First-principles data

[rigid-ion Morse (force field)] ordered Ba₀.₅Ca₀.₅TiO₃ (space group P4/mmm, #123), -1% uniaxial strain along [110]: E_strain = 0.993 meV per atom, uniaxial normal stress (compression negative) = -2.648 GPa